Calculated properties

Formula	Case	Functional	Remark	Result
Si/Ti-terminated TiSi(210) with one Ti atom 0.4 Å below the surface replaced by Zr	lattice constants b < c < a	RPBE on rescaled rev-vdW-DF2 geometries	the same calculation in rev-vdW-DF2 missed its lab check on pure metals	substitution energy of Zr for Ti relative to bulk Zr and bulk Ti -0.15 eV; energy change on moving the impurity to this site from an equivalent site 5.1 Å below the surface -0.08 eV
MoO₂F₂* → MoOF₂* + O* on Mo(110) precovered with 10.7 NH/nm²	slab area 1.12 × 10⁻¹⁴ cm² per cell	optB88-vdW//rev-vdW-DF2	the same calculation in rev-vdW-DF2 missed its lab check on clean surfaces' barriers; the layer rearranges into a higher form than its reference, and a lower one may exist; the barrier may be too high, as the path starts above the reactants' lowest state; the saddle has no imaginary mode on a rigid slab; the saddle is mainly another motion than the bond's breaking	energy barrier for the surface reaction from the adsorbed initial state 0.73 eV
activated complex in the gas-phase protolytic reaction between In(CH₃O)(CH₃)₂ and CH₃OH that yields In(CH₃O)₂(CH₃) and CH₄	on the singlet surface	ωB97X-D3(BJ)	-	interatomic distance R(H-C) of the incipient bond 1.42 Å; Mayer bond order of the forming H-C bond 0.49
gaseous SiHFCl2	name: dichlorofluorosilane	binary-encounter-Bethe (BEB) theory on G0W0 levels//ωB97X-D3(BJ)	not checked against measurements	total electron impact ionisation cross-section at 15 eV 0.792 Å²; total electron impact ionisation cross-section at 20 eV 3.05 Å²; total electron impact ionisation cross-section at 30 eV 6.51 Å²; total electron impact ionisation cross-section at 50 eV 9.49 Å²; total electron impact ionisation cross-section at 70 eV 10.2 Å²; total electron impact ionisation cross-section at 100 eV 10.0 Å²